Compound; Theory; Remark; Dissociation energy at 0 K [eV]
gas-phase dissociation MoH2F2⁺ (rearranged) → MoH2F⁺ (rearranged) + F; ωB97M-V//ωB97X-D3(BJ); not checked against measurements; 4.62
the gas-phase dissociation Si(NMe2)2(OiPr)⁻ → Si(NMe2)2 + OiPr⁻; ωB97M-V//ωB97X-D3(BJ); not checked against measurements; 2.40
gas-phase dissociation ZrCl2(OEt)⁻ → ZrCl2 + OEt⁻; ωB97M-V//ωB97X-D3(BJ); not checked against measurements; 4.62
the gas-phase dissociation TiCl(NMe2)2⁺ → Ti(NMe2)2 + Cl⁺; ωB97M-V//ωB97X-D3(BJ); not checked against measurements; 11.47